Calculated properties

| formula | space group | case | theory | remark | result |
|---|---|---|---|---|---|
| Mg1 Ni1 | No. 221 | gold substituting for nickel, site fraction 1/16 | PBEsol | - | lattice constant a 3.027 angstrom; avg. dopant–NN distance (8 neighbors) 2.686 angstrom; ΔV_atom/V_atom 1.846 % |
| Ge3 Si5 | No. 25 | neutral silicon-on-germanium antisite (site 2 of 3), 32-atom cell, Ge-rich growth conditions | PBE | doubtful: it includes the strain energy of another functional's geometry | E_form -0.1 eV |
| C1 Cr2 N1 Nb2 | No. 99 | (1 1 0) facet, film thickness 8.6 Å | r2SCAN | - | γ_surf 2.0 J m-2 |
| Hf3Fe3Pb2Ge | P-6 | - | SevenNet-0 (machine-learned potential) | - | Hill-averaged shear modulus G_H 12.60 GPa; E_Hill 36.31 GPa; maximum phonon frequency at Γ (simulation cell) 273.2 cm^-1; ν (Hill average) 0.441 |